DFT results

compound  functional  reaction energy of the hop [eV]
B hopping along Si²⁺-O-Si³⁺ at a Si(001)/SiO2 interface, model B (across 19: Si-O-Si 148°) at -1.2% strain  PET-MAD (a learned potential)  0.530